We ran r²SCAN+rVV10 with HSE06 band edges on Pmc21 AlGaN2(100) [wurtzite (11-20)] on Pna21 CdP2(100) and found that its VBM of the film relative to the substrate is -1.55 eV and its CBM of the film relative to the substrate is 0.722 eV.
When a film of Fm-3m RbF(100) on Pm-3m PbTiO3(100) is calculated with r²SCAN+rVV10 with HSE06 band edges, the VBM of the film relative to the substrate is -3.43 eV and the CBM of the film relative to the substrate is 1.61 eV.
We ran r²SCAN+rVV10 with HSE06 band edges on a film of P21/m ZrS3(001) on P-4m2 AlInP2(100) [zincblende (110)] and found that its VBM of the film relative to the substrate is -0.513 eV and its CBM of the film relative to the substrate is -0.734 eV.
When a film of Pbca HfO2(010) on Immm LiC(011) is calculated with r²SCAN+rVV10 with HSE06 band edges, the VBM of the film relative to the substrate is -0.625 eV and the CBM of the film relative to the substrate is 0.741 eV.